Calculated properties

Crystal	Symmetry	System	Theory	Remark	Result
O dangling bond (backed by one Al and one H) with added H near the interface of amorphous Al2O3 on monolayer WSe2	-	0.8 Å from interface 2 on the amorphous Al₂O₃ side	HISS	one site in one model; a lower structure may be missing; not checked against measurements	passivation energy relative to a free H atom (positive for binding), E_F at the valence-band edge of monolayer WSe₂ 4.19 eV; atomic H binding energy (positive if bound), E_F at mid-gap of single-layer WSe₂ 3.28 eV; passivation energy relative to a free H atom (positive for binding), E_F at the conduction-band edge of monolayer WSe₂ 2.37 eV
Hf₂Si₂O₅N₂ in the amorphous state	-	one H2 molecule, at one cell's bottleneck, in a ring of 3 Hf, 2 Si, 1 N and 4 O atoms, centred 1.57 Å from the nearest atom of the undisturbed glass, closest contact H to O 1.69 Å	r²SCAN+rVV10	a learned potential made the glass; bonds of the glass change	length of the jump through the saddle point 3.9 angstrom; maximum net displacement of a glass atom in the jump over the barrier 0.4 angstrom; E_m of that single hop from its higher-energy site (coarser settings) 0.54 eV; hopping barrier for that one jump from its deeper minimum, using coarser settings 1.85 eV
the reaction WO2Cl* → WO2* + Cl* on Si-terminated tetragonal WSi2(112) precovered with 12.9 O per nm²	-	1.24 nm² cell	RPBE//rev-vdW-DF2	this method puts whole depositions too far uphill; the surface itself rearranges; the layer rearranges into a higher form than its reference, and a lower one may exist; may include a further rebuilding of the surface	energy of reaction with all species adsorbed separately -0.05 eV
a single Ir adatom on Al(111) under 1.5% of biaxial tension	-	-	transition-state theory on r²SCAN+rVV10	not checked against measurements; the adatom is metastable, as it's lower once it enters or rearranges the surface; it's partly embedded in the top layer; the prefactor is assumed, and may be tenfold off	single-path hopping rate in the most favorable direction at 25 °C 5.5e+07 s⁻¹; single-path hopping rate in the most favorable direction at 100 °C 7.1e+08 s⁻¹; single-path hopping rate in the most favorable direction at 250 °C 1.4e+10 s⁻¹; single-path hopping rate in the most favorable direction at 400 °C 8.1e+10 s⁻¹
fluorinated α-Al2O3(0001), with 5.1 terminal F and 5.1 bridging F per nm²	-	recoil ejection of AlF2 from the surface, kick along the outward normal to the group AlF2 as a whole with ligands that it shared with its neighbours, which has 2 Al-O and 2 F-Al bonds to the surface and whose Al lies 1.61 Å below the highest atom, 1.37 nm² cell at 0 K, one trajectory after a recoil of 14.82 eV	r²SCAN molecular dynamics	-	potential energy change at 8.11 fs 1.82 eV; potential energy change at 16.72 fs 4.63 eV; potential energy change at 27.32 fs 7.05 eV; potential energy change at 40.53 fs 8.63 eV; potential energy change at 54.21 fs 9.68 eV; potential energy change at 72.61 fs 10.73 eV
3C-SiC	No. 216	Au_Si defect, 3C polytype, charge -1, spin 1, about C3v symmetry, nucleus: Si with 4 C at 1.82 to 1.90 Å, 3.06 Å from the atom with the most spin, mean of 3 alike	DFT-HSE06	the ground state is unsure	∫(ρ↑ − ρ↓) dV over the atom's Voronoi cell 0.013 electrons; site-projected net spin of s character (PAW sphere) 0.001 electrons; p-projected spin magnetization within the atom's PAW sphere 0.002 electrons; integrated d spin density inside the atomic PAW sphere 0.003 electrons
amorphous In-Ga-Zn-O (In:Ga:Zn = 1:4:1)	-	O atom (neighbours Ga at 1.86 Å (which has 4 O), Ga at 1.87 Å (4 O), Zn at 2.32 Å (5 O), In at 2.42 Å (4 O); 3.23 Å from the defect) at an O vacancy (charge 0; the missing O was bonded to 1 In and 1 Ga; nearest metals Ga at 1.6 Å, In at 1.7 Å, Ga at 2.8 Å, Zn at 3.0 Å and Ga at 3.7 Å), 1 eV line broadening, absolute energy scale set by the measured peak of ZnO	r²SCAN with half a core hole	not checked against measurements; a learned potential made the glass	O K-edge absorption cross section at the 1st of 3 peaks 1.26 Mb; O K-edge XAS intensity at the top of peak 2 of 3 (as a cross section) 1.20 Mb; O K-edge absorption cross section at the 3rd of 3 peaks 0.68 Mb
CdTe (F-43m) with I on 1.56% of the Te sites (2.3×10²⁰ cm⁻³)	-	periodic array of neutral dopants, at the undoped r2SCAN+rVV10 lattice, no spin-orbit coupling	LAK on r²SCAN geometries	not checked against measurements	folding-corrected band slope dE/dk at the Fermi surface relative to the undoped band's 0.99; Bloch character of the unfolded band at the Fermi energy 98 %; I contribution to the band at the Fermi level 1.0 %; projection of the pristine host band onto the atom the dopant replaces, at the Fermi surface 0.9 %
a-In-Ga-O (cation ratio In:Ga = 3:1)	-	O atom (bonded to 1 In and 2 Ga; to 2 In and 1 Ga without the defect; 2.46 Å from the defect) at an O vacancy with one H 3.7 Å away (charge -1; as H on metal; the missing O was bonded to 2 In and 1 Ga; the metals nearest to the vacant site are In at 2.0 Å, In at 2.0 Å, In at 3.4 Å, In at 3.4 Å and In at 3.5 Å)	DFT-r2SCAN	such values missed their lab check; a learned potential made the glass; metals trap two of the electrons, and in HSE06 such forms are almost never as stable as charge +1	¹⁷O quadrupolar coupling constant C_Q 5.55 MHz; quadrupole asymmetry parameter η 0.29
A-type La₂O₃	-	Ge_La–Oᵢ, charge +2, spin 1/2, about C1 symmetry, nucleus: La with 7 O at 2.31 to 2.72 Å, 3.64 Å from the atom with the most spin	DFT-HSE06	the isotropic part lacks core polarization	¹³⁹La A-tensor principal component (smallest in magnitude) 4.08 MHz; lanthanum-139 principal hyperfine constant A_2 (second largest in magnitude) 4.12 MHz; ¹³⁹La A-tensor principal component (largest in magnitude) 29.3 MHz
gas-phase dissociative ionization Co(CO)₂(NO)(thf) + e⁻ → Co(CO)₂(NO) + C4H8O⁺ + 2 e⁻	-	thf: tetrahydrofuran	r²SCAN-D4//ωB97X-D3(BJ)	not checked against measurements	E_th (thermochemical, 0 K) 9.77 eV
the reaction HCHO* → HCO* + H* on Mo(110) precovered with 1.1 PhMe per nm²	-	1.75 nm² cell	r²SCAN+rVV10//rev-vdW-DF2	the same calculation in rev-vdW-DF2 missed its lab check on clean surfaces' barriers	intrinsic activation energy of the surface step, from the adsorbed reactant 0.42 eV; activation barrier for the back reaction starting from separately adsorbed products 0.94 eV
SiHMe3 adsorbed on bare bixbyite Y2O3(111)	-	coverage 0.52 per nm², reacted: split into SiC3H9 (on O) and H (on Y), 1 Si-H bond opened	HSE06-D3//r²SCAN+rVV10	not checked against measurements; other products may be lower	E_ads for reactive adsorption from the gas phase (negative if exothermic) -2.27 eV
pristine ruthenium (0001) surface	-	one impact of a neutral 5 eV Cl atom, arriving at 90° to the surface plane, directed at a point 0.1 Å from the highest ruthenium atom, line of approach 0.10 Å from top Ru and 1.48 Å from Ru 2.0 Å down from the top, target at 0 K, depths beneath the host's outermost atom, negative toward the vacuum	r²SCAN molecular dynamics	one trajectory, not a mean	potential energy change at 75.5 fs 0.81 eV; potential energy change at 101.3 fs 2.34 eV; potential energy change at 181.7 fs 1.98 eV; potential energy change at 262.1 fs 0.86 eV; potential energy change at 334.1 fs -0.77 eV; potential energy change at 392.2 fs -1.18 eV
hydroxylated anatase TiO₂(001) surface (4.7 terminal OH/nm²)	-	Si atom (bonded to H and 3 Cl, and to O of the surface) of intact adsorbed SiHCl3, adsorbate coverage of 0.78 per nm²	HSE06 ΔSCF on r²SCAN+rVV10 geometries	not checked against measurements; the real surface's full reconstruction is left out	shift in silicon 2p3/2 binding energy from that of silicon bonded to H and 3 Cl in SiHCl₃ vapour -1.35 eV
a single Ge adatom on monolayer WS2	-	-	transition-state theory on r²SCAN+rVV10	this method missed its lab check on barriers	single-path hopping rate in the most favorable direction at 25 °C 46000 s⁻¹; single-path hopping rate in the most favorable direction at 100 °C 1.3e+06 s⁻¹; single-path hopping rate in the most favorable direction at 250 °C 6e+07 s⁻¹; single-path hopping rate in the most favorable direction at 400 °C 5e+08 s⁻¹
cubic Sc2O3	Ia-3	vacancy of Sc, on the Sc site with 6 O neighbours at a mean 2.12 Å, net spin 1 μB at charge -2 and 0 μB at charge -3	r²SCAN + one-dimensional multiphonon theory with HSE06 coupling	one charge is never the lowest (negative U); from an extrapolated curve; other routes probably dominate; such values missed their lab check badly, and real capture can be far faster	hole capture cross section by direct multiphonon emission at 300 K for the defect in charge state -3 4.5e-15 cm²
interstitial H near the interface of Al2SiO5 on GaN(0001)	-	2.5 Å into the amorphous Al2SiO5 from interface 1, the Ga face, (0001), of GaN against Al2SiO5, bonded to 1 O at charge +1, bonded to 1 Al + 1 Si at charge -1	HISS	one site in one model; includes a wider rearrangement of the stack; the same calculation in HSE06 missed its lab check	thermodynamic charge transition level ε(+1/-1) referenced to the GaN valence band maximum 3.72 eV
zincblende GaP	-	Ga_P defect, charge state +1, total spin 3/2, approximate point group Td (-43m)	PBEsol on HSE06 geometries	the ground state is unsure	total spin-up minus spin-down population of the Ga atoms 1.84 electrons; total spin-up minus spin-down population of the P atoms 1.16 electrons
amorphous In-Ga oxide (In:Ga = 2:1)	-	O atom (bonded to 2 In and 1 Ga at 1.79 to 2.17 Å), defect-free, quenched sample 5	r²SCAN with semicore states	such values missed their lab check; a learned potential made the glass	¹⁷O quadrupolar coupling constant C_Q 5.01 MHz
Br:CdS in the wurtzite (P6₃mc) structure at [Br] = 2.8×10²⁰ cm⁻³, i.e. 1.39% of the S sites	-	neutral dopants in a periodic supercell, undoped r2SCAN+rVV10 lattice parameters	DFT-r2SCAN	not checked against measurements	spin-orbit-induced change in the band-filling energy E_F − E_c of the undoped host at equivalent rigid-band electron doping -0.001 eV
monoclinic ZrO2	P21/c	Al on Zr's site next to C on O's site, charge 0, spin 1/2, on the O site with 3 Zr at a mean 2.09 Å, about C1 symmetry, nucleus: O with 3 Zr at 2.03 to 2.17 Å, 2.98 Å from the atom with the most spin	PBEsol on HSE06 geometries	this charge is never the stable one	¹⁷O hyperfine coupling (A_xx + A_yy + A_zz)/3 -6.53 MHz; electron–nuclear dipolar coupling constant T for ¹⁷O (A∥ = A_iso + 2T) -2.65 MHz; ¹⁷O quadrupolar coupling constant C_Q 0.44 MHz; ∫(ρ↑ − ρ↓) dV over the atom's Voronoi cell 0.022 electrons
gaseous GeCl3(NHMe)	-	name: trichloro(methylamino)germane	G0W0@ωB97X-D3(BJ)//ωB97X-D3(BJ)	-	binding energy of occupied level 7 counted down from the HOMO, degenerate levels counted once 14.3 eV; binding energy of occupied level 8 counted down from the HOMO, degenerate levels counted once 15.2 eV; binding energy of occupied level 9 counted down from the HOMO, degenerate levels counted once 15.7 eV; binding energy of occupied level 10 counted down from the HOMO, degenerate levels counted once 16.8 eV; binding energy of occupied level 11 counted down from the HOMO, degenerate levels counted once 18.6 eV
amorphous In-Ga-Zn-O (In:Ga:Zn = 10:1:1)	-	O atom (bonded to 4 In at 2.09 to 2.27 Å), defect-free, melt-quenched sample 7	LAK on r²SCAN geometries	such values missed their lab check; a learned potential made the glass	¹⁷O quadrupolar coupling constant C_Q 2.36 MHz